Computed values

Crystal  Symmetry  Functional  Magnetic moment per atom [μB/atom]
LiPtGa2  Fm-3m  GGA-PBE  0.00